Computed values

At the DFT (r2SCAN) level, a Ba-for-Zn substitution in Zn₄SeS₃ (space group P4̄3m, cubic) (chemically ordered alloy) shows a distance from the Ba atom to its nearest neighbour, S (charge +1) of 2.86 Å and a displacement of the Ba atom from the lattice site (charge +1) of 0.33 Å.